Calculated properties

[r2SCAN+rVV10] scandium nickel arsenide (ScNiAs) (Pnma): net moment = 0.00 μB/atom
[DFT-r2SCAN] intermetallic Nb2FeCo (Cm) (remark: the magnetic order is undecided): net moment = 0.67 μB/atom
[r2SCAN+rVV10] magnesium ruthenium selenide (MgRu2Se5) (Cmc21): net moment = 0.00 μB/atom
[DFT-r2SCAN] intermetallic Mg2MnNi4Al (I4/mmm): net moment = 0.69 μB/atom